Calculated properties

1. gas-phase reaction RuCpCl(CO)2 → RuCp(CO)2 + Cl: PBE0-D3(BJ) (remark: not checked against measurements) DH_298 (bond dissociation enthalpy) 320.4 kJ mol⁻¹, ΔS_rxn at 298 K and 1 bar 138 J/(mol K)
2. gas-phase reaction RuCp(SiH3)(CO)2 → Ru(SiH3)(CO)2 + Cp: ωB97M-V//PBE0-D3(BJ) (remark: not checked against measurements; unsure, as CCSD(T) disagrees) DH_298 (bond dissociation enthalpy) 454.5 kJ mol⁻¹, free energy change ΔG for the reaction at 298 K, 1 bar 388 kJ mol⁻¹, free energy change ΔG for the reaction at 500 K, 1 bar 342 kJ mol⁻¹, free energy change ΔG for the reaction at 700 K, 1 bar 297 kJ mol⁻¹
3. gas-phase reaction V(NtBu)(OEt)3 → V(NtBu)(OEt)2 + OEt: ωB97M-V//PBE0-D3(BJ) (remark: not checked against measurements; unsure, as CCSD(T) disagrees) DH_298 (bond dissociation enthalpy) 332.4 kJ mol⁻¹, free energy change ΔG for the reaction at 298 K, 1 bar 264 kJ mol⁻¹, free energy change ΔG for the reaction at 500 K, 1 bar 216 kJ mol⁻¹, free energy change ΔG for the reaction at 700 K, 1 bar 169 kJ mol⁻¹
4. the gas-phase reaction PtCl2(tmeda) → PtCl2 + tmeda, tmeda: tetramethylethylenediamine: r2SCAN-D4//PBE0-D3(BJ) (remark: not checked against measurements; spin-orbit coupling is treated only roughly) DH_298 (bond dissociation enthalpy) 284.2 kJ mol⁻¹
5. gas-phase reaction B(NMe2)2(OiPr) → B(NMe2)2 + OiPr: ωB97M(2)//PBE0-D3(BJ) (remark: not checked against measurements) DH_298 (bond dissociation enthalpy) 540.1 kJ mol⁻¹
6. gas-phase reaction B(NMe2)2(OH) → B(NMe2)(OH) + NMe2: ωB97M(2)//PBE0-D3(BJ) (remark: not checked against measurements) DH_298 (bond dissociation enthalpy) 462.0 kJ mol⁻¹
7. the gas-phase reaction TiCl3(dmp) → TiCl3 + dmp, dmp: 3-dimethylaminopropyl: CCSD(T)//PBE0-D3(BJ) (remark: not checked against measurements) DH_298 (bond dissociation enthalpy) 294.0 kJ mol⁻¹
8. gas-phase reaction WF5(NEtMe) → WF5 + NEtMe: ωB97M(2)//PBE0-D3(BJ) (remark: not checked against measurements) DH_298 (bond dissociation enthalpy) 314.6 kJ mol⁻¹
9. the gas-phase reaction HfCl3(SMe) → HfCl3 + SMe: ωB97M(2)//PBE0-D3(BJ) (remark: not checked against measurements) DH_298 (bond dissociation enthalpy) 373.6 kJ mol⁻¹
10. gas-phase reaction PH2(SiH3) → PH2 + SiH3: PBE0-D3(BJ) DH_298 (bond dissociation enthalpy) 292.3 kJ mol⁻¹, ΔS_rxn at 298 K and 1 bar 150 J/(mol K)
11. gas-phase reaction ZnMe(OiPr) → Zn(OiPr) + Me: PBE0-D3(BJ) (remark: the same calculation in ωB97M-V missed its lab check) DH_298 (bond dissociation enthalpy) 305.1 kJ mol⁻¹, ΔS_rxn at 298 K and 1 bar 146 J/(mol K)
12. the gas-phase reaction AlF3 → AlF2 + F: ωB97M-V//PBE0-D3(BJ) (remark: not checked against measurements) DH_298 (bond dissociation enthalpy) 644.4 kJ mol⁻¹, free energy change ΔG for the reaction at 298 K, 1 bar 601 kJ mol⁻¹, free energy change ΔG for the reaction at 500 K, 1 bar 571 kJ mol⁻¹, free energy change ΔG for the reaction at 700 K, 1 bar 541 kJ mol⁻¹
13. gas-phase reaction Ti(NHMe)(NMe2)3 → Ti(NMe2)3 + NHMe: ωB97M(2)//PBE0-D3(BJ) (remark: not checked against measurements) DH_298 (bond dissociation enthalpy) 359.1 kJ mol⁻¹
14. gas-phase reaction BMe2(OiPr) → BMe(OiPr) + Me: r2SCAN-D4//PBE0-D3(BJ) (remark: not checked against measurements) DH_298 (bond dissociation enthalpy) 394.3 kJ mol⁻¹
15. gas-phase reaction InH2Me → InHMe + H: CCSD(T)//PBE0-D3(BJ) (remark: not checked against measurements) DH_298 (bond dissociation enthalpy) 299.8 kJ mol⁻¹
16. gas-phase reaction InCl2(OCH2CF3) → InCl2 + OCH2CF3: ωB97M(2)//PBE0-D3(BJ) (remark: not checked against measurements) DH_298 (bond dissociation enthalpy) 312.6 kJ mol⁻¹
17. gas-phase reaction AsH2(NEt2) → AsH2 + NEt2: PBE0-D3(BJ) (remark: not checked against measurements) DH_298 (bond dissociation enthalpy) 208.4 kJ mol⁻¹, ΔS_rxn at 298 K and 1 bar 174 J/(mol K)
18. gas-phase reaction SiH3(CF3) → SiH3 + CF3: ωB97M(2)//PBE0-D3(BJ) DH_298 (bond dissociation enthalpy) 360.4 kJ mol⁻¹
19. the gas-phase reaction SiCl3(OSiH3) → SiCl3 + OSiH3: ωB97M-V//PBE0-D3(BJ) (remark: not checked against measurements) DH_298 (bond dissociation enthalpy) 561.6 kJ mol⁻¹, free energy change ΔG for the reaction at 298 K, 1 bar 512 kJ mol⁻¹, free energy change ΔG for the reaction at 500 K, 1 bar 475 kJ mol⁻¹, free energy change ΔG for the reaction at 700 K, 1 bar 439 kJ mol⁻¹
20. the gas-phase reaction SiH(OMe)3 → SiH(OMe)2 + OMe: ωB97M-V//PBE0-D3(BJ) (remark: not checked against measurements) DH_298 (bond dissociation enthalpy) 507.7 kJ mol⁻¹, free energy change ΔG for the reaction at 298 K, 1 bar 455 kJ mol⁻¹, free energy change ΔG for the reaction at 500 K, 1 bar 417 kJ mol⁻¹, free energy change ΔG for the reaction at 700 K, 1 bar 380 kJ mol⁻¹
21. gas-phase reaction HfF4(NMe3) → HfF4 + NMe3: CCSD(T)//PBE0-D3(BJ) (remark: not checked against measurements) DH_298 (bond dissociation enthalpy) 121.2 kJ mol⁻¹
22. gas-phase reaction Hf(OMe)3(OiPr) → Hf(OMe)3 + OiPr: r2SCAN-D4//PBE0-D3(BJ) (remark: not checked against measurements) DH_298 (bond dissociation enthalpy) 468.4 kJ mol⁻¹
23. gas-phase reaction Ti(NH2)(NMe2)3 → Ti(NH2)(NMe2)2 + NMe2: ωB97M(2)//PBE0-D3(BJ) (remark: not checked against measurements) DH_298 (bond dissociation enthalpy) 335.3 kJ mol⁻¹
24. gas-phase reaction Al(Me-amd)3 → Al(Me-amd)2 + Me-amd, Me-amd: N,N'-dimethylacetamidinato: ωB97M(2)//PBE0-D3(BJ) (remark: not checked against measurements) DH_298 (bond dissociation enthalpy) 464.8 kJ mol⁻¹
25. the gas-phase reaction Pt(CO)3(NMe3) → Pt(CO)2(NMe3) + CO: ωB97M(2)//PBE0-D3(BJ) (remark: not checked against measurements) DH_298 (bond dissociation enthalpy) 64.1 kJ mol⁻¹
26. gas-phase reaction SnMe(NH2)3 → Sn(NH2)3 + Me: ωB97M(2)//PBE0-D3(BJ) DH_298 (bond dissociation enthalpy) 280.4 kJ mol⁻¹
27. gas-phase reaction SiCl2(C2H4) → SiCl2 + C2H4: CCSD(T)//PBE0-D3(BJ) (remark: not checked against measurements) DH_298 (bond dissociation enthalpy) 93.2 kJ mol⁻¹
28. gas-phase reaction Ta(CF3)F4 → TaF4 + CF3: CCSD(T)//PBE0-D3(BJ) DH_298 (bond dissociation enthalpy) 258.5 kJ mol⁻¹
29. the gas-phase reaction TaCl4(OPh) → TaCl4 + OPh: ωB97M-V//PBE0-D3(BJ) (remark: not checked against measurements) DH_298 (bond dissociation enthalpy) 299.6 kJ mol⁻¹, free energy change ΔG for the reaction at 298 K, 1 bar 245 kJ mol⁻¹, free energy change ΔG for the reaction at 500 K, 1 bar 206 kJ mol⁻¹, free energy change ΔG for the reaction at 700 K, 1 bar 168 kJ mol⁻¹
30. gas-phase reaction TaCl4(OSiH3) → TaCl3(OSiH3) + Cl: ωB97M(2)//PBE0-D3(BJ) DH_298 (bond dissociation enthalpy) 375.9 kJ mol⁻¹
31. gas-phase reaction AlMe2(NSi2H6) → AlMe2 + NSi2H6, NSi2H6: disilylamido: ωB97M-V//PBE0-D3(BJ) (remark: not checked against measurements) DH_298 (bond dissociation enthalpy) 491.7 kJ mol⁻¹, free energy change ΔG for the reaction at 298 K, 1 bar 436 kJ mol⁻¹, free energy change ΔG for the reaction at 500 K, 1 bar 398 kJ mol⁻¹, free energy change ΔG for the reaction at 700 K, 1 bar 361 kJ mol⁻¹
32. the gas-phase reaction Mo(NEt2)4 → Mo(NEt2)3 + NEt2: PBE0-D3(BJ) (remark: not checked against measurements) DH_298 (bond dissociation enthalpy) 250.6 kJ mol⁻¹, ΔS_rxn at 298 K and 1 bar 209 J/(mol K)